With r2SCAN meta-GGA, we obtain for substitutional Ir on the Pt site in PtMn (No. 123) (1/16 substitution) a total spin magnetic moment of the cell of 0.000 μB.

With PBEsol+SOC, we obtain for Y2V2O7 (No. 12) a net magnetic moment μ of 0.18 μB/atom.

With DFT (PBEsol), we obtain for the neutral Pd vacancy in lead palladium oxide (No. 74) (calculated in a cell of 32 atoms) an average DOS within approximately ±0.4 eV of the Fermi level of 0.356 states/eV per atom.

Calculations on the (110) facet of Ba3Mg2 (No. 123) (12.1 Å slab) with r2SCAN meta-GGA yield a surface energy of 0.39 J/m2.

With r2SCAN meta-GGA, we obtain for Se substituting for Ge in antifluorite Mg2Ge (Fm-3m) (1 in 16) a cell parameter a of 6.373 Å, a mean dopant-site bond length (CN = 8) of 2.904 Å and a volumetric strain based on volume per atom of 0.291 %.

With r2SCAN meta-GGA, we obtain for substitutional Ge in body-centered cubic gold (1/32 substitution) an average DOS within approximately ±0.4 eV of the Fermi level of 0.277 states/eV per atom.

With r2SCAN meta-GGA, we obtain for the (101) facet of MnCo5 (No. 123) (4.7 Å slab) a work function φ of 4.50 eV.

With HSE06 hybrid DFT, we obtain for substitutional Hf on the Sc site in L12 ScIr3 (1/8 substitution) an average DOS within approximately ±0.4 eV of the Fermi level of 0.716 states/eV per atom.